* antipolar orthorhombic (Pbca) HfO2 with Gd on 6.25% of the cation sites and compensating vacancies on 1.56% of the O sites, clamped to the polar phase's (111) plane at -2% biaxial strain, in its own lowest orientation, one quasi-random Hf30Gd2O63 cell: HSE06 on r2SCAN+rVV10 geometries (remark: not checked against measurements; 4f levels left out) top of the occupied states relative to that of the polar orthorhombic Pca2_1 film, anion-aligned -0.15 eV, ΔE_CBM vs polar Pca21 film (anion alignment) 0.58 eV
* 2H-WSe2, (N_Se + Ta_W) complex, 2H polytype, at the measured lattice, charge 0, Cs symmetry, atom: the defect's N, with 2 W and 1 Ta as neighbours: r2SCAN on-site force constant along the stiffest axis (all other atoms fixed) 18.9 eV/Å², middle eigenvalue of the on-site force-constant matrix with all other atoms held fixed 17.3 eV/Å², on-site IFC (softest axis, other atoms fixed) 15.6 eV/Å²
* hexagonal La2O3 in #164, Ge_La defect, overall spin moment 1 μB when the defect charge is 0, 0 μB when it is -1, metastable arrangement when it is 0: DD-r2SCAN (remark: one charge is never the lowest (negative U); the host also self-traps holes; such barriers missed their lab check, and real ones can be far lower) classical hole-capture energy barrier from the crossing of the configuration-coordinate curves, initial charge -1 0.71 eV, Marcus activation energy for hole capture by the defect in charge state -1 0.48 eV
* (101) surface of α-cristobalite SiO2 with 4.9 NH2 groups per nm², band of the rock of CH3 bonded to C (mixed with the rock of CH2 bonded to C and N; the 3rd highest in wavenumber of 3 such; 2 modes per cell) at the reacting site after the step N-H* + Hf(NEtMe)4 → N-Hf(NEtMe)3* + HNEtMe, A_cell = 1.6 nm²: PBEsol (remark: such values missed their lab check in r2SCAN+rVV10; one of several forms of this termination; the product may have lower forms) mean harmonic wavenumber weighted by IR intensity 762 1/cm
* (100) HfF4, reaction Hf(THF)* + THF(g) → Hf(THF)2* at a top Hf atom (originally bonded to 6 F), A = 1.52 nm² per surface cell: r2SCAN+rVV10 (remark: not checked against measurements) ΔE of ligand uptake -1.07 eV
* an O vacancy with added NH near the interface of amorphous HfO2 on amorphous In2O3, 0.0 Å into the amorphous HfO2 from interface 1: HISS (remark: one site in one model; shallow levels aren't counted; the passivant doesn't stay bonded at the defect; the defect moves or rebonds away from this site; includes a wider rearrangement of the stack; a more oxidized form may be more stable; its depth differs with its charge) equilibrium charge state for EF = E_VBM of a-In2O3 6 e
* interstitial H in amorphous In2O3 (in cells of 150 atoms), independent structural model 1 with 150 atoms: HSE06 (relaxed in HSE06) (remark: a learned potential made the glass; not checked against measurements; the RPA puts such levels lower in energy) E_CBM − ε(+1/-1) for the lowest-energy site at each q (hydride only at q = -1) -1.47 eV, Ec − E(+1/-1), lowest-energy site for each charge state -0.75 eV
* Rh(C2H4)2(acac) adsorbed on Rh(211) precovered with 5.6 Al per nm², 1.78 nm² cell, acac: acetylacetonate: optB88-vdW//rev-vdW-DF2 (remark: the same calculation in rev-vdW-DF2 missed its lab check on clean surfaces; it may split as it lands; it binds differently on the clean surface) change in E_ads with respect to the pristine surface (positive = less strongly bound) -0.13 eV
* monoclinic ZrO2 in #14, (Ga_Zr + V_O) complex, charge -2, spin 1/2, on the O site with 3 Zr at a mean 2.09 Å, about C1 symmetry, nucleus: Zr with 6 O at 2.11 to 2.26 Å, with the most spin: r2SCAN on HSE06 geometries (remark: not checked against measurements) CQ(⁹¹Zr) -49.6 MHz
* (2×2)-O/Ru(0001), 0.25 ML in hcp hollow sites, band of the antisymmetric Ru-C stretch of CH bonded to two C and Ru (mixed with the skeletal bend at CH bonded to two C and Ru; 2 modes per cell) at the reacting site after the step RuCp2 → Ru(C5H5)* + C5H5*, A_cell = 1.0 nm²: PBEsol (remark: not checked against measurements; the product may have lower forms) IR band intensity per simulation cell (electric field along the surface normal) 0.4 km/mol
* bare NiAl(110), N atom (in a molecule with no bond to the surface; bonded to 2 C and Ta; N-C 1.45 Å, N-Ta 1.97 Å) of intact adsorbed Ta(NMe2)5, coverage 1.08 per nm²: r2SCAN+rVV10 vertical offset Δz from the highest non-H atom of the pre-adsorption surface 6.9 Å
* OH-terminated β-Ga2O3(010) with 5.8 terminal and 5.8 bridging hydroxyls per nm², C atom (in C6H18N3Zr; bonded to 3 H and N; one of 6 alike) of the adsorbed product of the step O-H* + Zr(NMe2)4 → O-Zr(NMe2)3* + HNMe2, surface coverage 0.73 nm⁻²: PBEsol ΔSCF on r2SCAN+rVV10 geometries (remark: not checked against measurements; the product may have lower forms) ΔBE C 1s vs. isolated Zr(NMe2)4 molecule (C bonded to 3 H and N, 8-atom average) -0.76 eV
* HfSiO4 in I41/amd, Sc on Hf's site, net spin 2 μB at charge +1 and 1 μB at charge 0: DD-r2SCAN (remark: the same atoms are lower as another defect; from an extrapolated curve; such values missed their lab check) Franck–Condon relaxation energy in charge state +1 after a vertical transition from charge state 0 1.21 eV, mean number of phonons emitted (Huang–Rhys factor) on relaxing in charge state +1 from the charge 0 geometry 30
* 4H-SiC, (Ge_Si + Ti_Si) complex, 4H, q = 0, Si site with 4 C at 1.89–1.90 Å and Si site with 4 C at 1.88–1.89 Å: r2SCAN (remark: such values missed their lab check) mean initial-state Si 2p binding energy shift of 4 atoms at 4.1 Å from the defect centre, relative to the pristine crystal 0.00 eV, initial-state ΔBE(C 1s) vs. defect-free crystal (single atom at r = 4.4 Å from defect center) 0.18 eV, initial-state ΔBE(Si 2p) vs. defect-free crystal (single atom at r = 4.6 Å from defect center) 0.01 eV
* pristine (0001) facet of β-phase Si3N4, surface Si atom (bonded to 3 N, and to N of the adsorbate; 0.2 Å below the adsorbate-free surface's top heavy atom; Si-N 1.73 to 1.76 Å, Si-adsorbate N 1.85 Å) beside intact adsorbed Ta(NMe2)5, surface coverage 0.67 nm⁻²: r2SCAN on r2SCAN+rVV10 geometries (remark: the surface is metastable, as it has a lower form; at best metastable, as a reacted form is lower) atoms-in-molecules (AIM) charge on Si in the ground state 3.04 e, Si Bader charge (core-hole state, incl. hole charge) 2.88 e
* wurtzite AlN(0001) film sandwiched between two Pt(111) electrodes under short-circuit boundary conditions, 8 cation planes thick, fcc Pt strained to fit the film, abrupt single-domain model, with 1/3 H added for each outermost cation at its top interface, polarized toward the top interface: PBEsol on r2SCAN+rVV10 geometries (remark: not checked against measurements; an electrode reconstructed; an electrode reconstructed in the reference capacitor; includes any change in the interface's reconstruction) H uptake energy of the interface relative to the stoichiometric interface and H2 at 0 K, uncorrected 0.05 eV per H added
* ZnTe (space group F-43m) doped with 2.8×10²⁰ cm⁻³ As occupying 1.56% of the Te sublattice, ordered doping with neutral centers, lattice parameters constrained to undoped r2SCAN+rVV10 values, excluding spin-orbit coupling: TASK on r2SCAN geometries (remark: the same calculation in HSE06 missed its lab check) computed change in Eg on adding as many holes to the undoped host in jellium 0.000 eV, absorption-edge blueshift for the pristine host with as many holes and a uniform compensating background 0.199 eV, optical effective mass of the undoped host with the same number of holes in a jellium background 0.508 m_e, unscreened free-carrier plasma energy of the dopant-free host under p-type jellium doping to the same carrier concentration 0.869 eV
* amorphous Ga-Zn oxide (Ga:Zn = 1:2), Zn atom (bonded to 5 O; 3.83 Å from the defect) at an O vacancy (charge +2; the missing O was bonded to 1 Ga and 3 Zn; nearest metals Ga at 2.1 Å, Zn at 2.3 Å, Zn at 2.4 Å, Zn at 2.5 Å and Zn at 3.2 Å): r2SCAN (remark: not checked against measurements; a learned potential made the glass; without the cell's charged background, about 0.2 eV higher per unit of positive charge; with the core hole its sign may differ) initial-state Zn 1s binding energy relative to the average for zinc in the defect-free film 0.04 eV, defect-induced initial-state shift in the Zn 1s binding energy of the same atom 0.06 eV
* Au_Nb in a-Ni60Nb40, averaged over sites: PBEsol on r2SCAN geometries (remark: not checked against measurements; a learned potential made the glass; only 2 sites gave a value) E_sub with μ_Au and μ_Nb set to the bulk elements 0.07 eV
* Fe in Im-3m, cleavage through a sheet of Sb on Fe sites in the (100) plane, 3.22 Sb per nm² or 1 per 4 primitive cells of the plane, neutral cell, cut between atomic planes 1.39 Å apart: r2SCAN on rescaled PBEsol geometries (remark: not checked against measurements) relaxed work of separation W_sep (both surfaces combined) 3.71 J/m^2
* uncoated RuAl(110) substrate, ordered monolayer of the alcohol C8H18O (R-OH → RO* + ½ H2, R = octyl), areal density 3.99 nm⁻², 1-molecule supercell: rev-vdW-DF2 (remark: this kind of calculation missed its lab check; r2SCAN+rVV10's magnetism here may be an artefact; such tilts were far too large) chain tilt with respect to the substrate normal 45 degrees
* interstitial O atom close to the interface between Al2O3 and 4H-SiC(0001), 5.0 Å into the 4H-SiC from interface 2 (4H-SiC C face (000-1) against Al2O3), q=+2 bonding 1 C + 2 Si, q=-2 bonding 3 Si: r2SCAN (remark: one site in one model; involves a charge that breaks a bond of the interface's own; the same calculation in HSE06 missed its lab check) E(0/-1) − EV in terms of the 4H-SiC valence band edge 1.97 eV
* low-k organosilicate cluster model Si(CH3)2O(SiH2O)2 (ring), Si-O bond of Si(CH3)2-O, aqueous cleavage by HF2⁻, with 3 extra explicit water molecules and 1 M etchant, via an associative route: r2SCAN-D4/SMD//B3LYP-D4 (remark: this method missed its lab check) Gibbs free energy of the reactant complex relative to the separated reactants at 25 °C 27.3 kJ/mol, activation free energy from the separated reactants to the first transition state (Si–F bond formation) at 25 °C 87.7 kJ/mol, Gibbs free energy of the intermediate (adduct) relative to the separated reactants at 25 °C 61.3 kJ/mol, ΔG_TS2 (Si-O breaking + H transfer, T = 25 °C, relative to the free reactants) 64.9 kJ/mol, relative Gibbs energy of the post-reaction complex (25 °C, separated reactants as zero) 7.7 kJ/mol
* LaAlO3 with an amorphous structure, one N2 molecule, at one supercell's bottleneck, with a closest N–O contact of 2.56 Å and its centre 1.44 Å from the nearest atom of the empty host: r2SCAN on r2SCAN+rVV10 geometries (remark: not checked against measurements; a learned potential made the glass; bonds of the glass change; what the saddle joins is unconfirmed; the barrier is only a lower bound for its path; a lower path may be missing; the top is approximate, as no saddle converged) energy barrier for permeation from the gas phase to the highest saddle point on the most favourable path through the glass 3.10 eV